DFT results

## zinc-blende GaSb (F-43m), Er-for-Ga substitution
hybrid DFT (HSE06) results
closest erbium–antimony distance, charge state 0: 2.92 angstrom
off-centre displacement of the Er atom at charge 0: 2.27 angstrom